First-principles data

1. CH$_{3}$C* on Mo(110), 1.12 nm² of surface per periodic cell: optB88-vdW//rev-vdW-DF2 (remark: a forced packing, past saturation) E$_{form}$ per adsorbate (mean, 11.6 nm⁻², reference states CH$_{4}$(g), H$_{2}$(g)) 1.87 eV
2. an adlayer of atomic O on Si-terminated C49-TiSi2(021) (axes a < c < b), 1.36 nm² cell: rev-vdW-DF2 (remark: not checked against measurements; lies above a mixture of thinner and denser layers in rev-vdW-DF2) average formation energy per adsorbate at a coverage of 5.9 nm⁻², relative to gas-phase O$_{2}$ -3.69 eV, average formation energy per adsorbate at a coverage of 7.4 nm⁻², relative to gas-phase O$_{2}$ -3.64 eV
3. adsorption layer of NH on the (10-11) facet of hexagonal MoSi$_{2}$ with silicon termination, 1.07 nm² of surface per periodic cell: r²SCAN+rVV10//rev-vdW-DF2 (remark: not checked against measurements) E$_{form}$ per adsorbate (mean, 0.9 nm⁻², reference states NH$_{3}$(g), H$_{2}$(g)) -0.64 eV, E$_{form}$ per adsorbate (mean, 5.6 nm⁻², reference states NH$_{3}$(g), H$_{2}$(g)) -0.74 eV, E$_{form}$ per adsorbate (mean, 7.5 nm⁻², reference states NH$_{3}$(g), H$_{2}$(g)) -0.74 eV, E$_{form}$ per adsorbate (mean, 9.4 nm⁻², reference states NH$_{3}$(g), H$_{2}$(g)) -0.72 eV, E$_{form}$ per adsorbate (mean, 11.2 nm⁻², reference states NH$_{3}$(g), H$_{2}$(g)) -0.64 eV
4. Ru adatoms on a Ru(0001) slab, 1.02 nm² of surface per periodic cell: r²SCAN+rVV10//rev-vdW-DF2 (remark: not checked against measurements) average formation energy per adsorbate at a coverage of 1.0 nm⁻², relative to bulk Ru 1.37 eV, average formation energy per adsorbate at a coverage of 15.7 nm⁻², relative to bulk Ru 0.01 eV
5. surface-bound CHC on the mixed Co/Si-terminated (110) plane of CoSi$_{2}$, 1.21 nm² of surface per periodic cell: rev-vdW-DF2 (remark: not checked against measurements) E$_{form}$ per adsorbate (mean, 0.8 nm⁻², reference states CH$_{4}$(g), H$_{2}$(g)) 3.12 eV, E$_{form}$ per adsorbate (mean, 3.3 nm⁻², reference states CH$_{4}$(g), H$_{2}$(g)) 3.19 eV, E$_{form}$ per adsorbate (mean, 4.9 nm⁻², reference states CH$_{4}$(g), H$_{2}$(g)) 3.29 eV, E$_{form}$ per adsorbate (mean, 6.6 nm⁻², reference states CH$_{4}$(g), H$_{2}$(g)) 3.42 eV